First-principles data

HISS gives a Si dangling bond (backed by three O) with P in place of the Si near the interface of SiO2 on Si(110) (4.3 Å into the a-SiO2 from interface 2) (remark: one site in one model; shallow levels aren't counted) a stable charge across the gap of Si of 0.00 e.